DFT results

Task: estimate the r2SCAN on HSE06 geometries result for calcium substituting for hafnium adjacent to an interstitial copper atom (Ca_{Hf}–Cu_{i}) in baddeleyite-type HfO2 (charge +2, spin 1/2, about C1 symmetry, nucleus: Cu with 4 O at 1.80 to 1.83 Å, 1 Ca at 2.56 Å and 1 Hf at 2.60 Å, part of the defect, 3.86 Å from the atom with the most spin) (remark: not checked against measurements).
Answer: copper-63 quadrupolar coupling constant 49.9 MHz

Q: What does DFT-HSE06 give for Cu on Ge's site in rutile GeO2 in P42/mnm (charge -2, spin 1/2, about C2h symmetry, nucleus: Cu with 6 O at 1.95 to 2.05 Å, part of the defect and with the most spin) (remark: not checked against measurements; the sign means little, as η is near 1)?
A: The copper-63 quadrupolar coupling constant is -141 MHz and the EFG asymmetry parameter η is 0.94.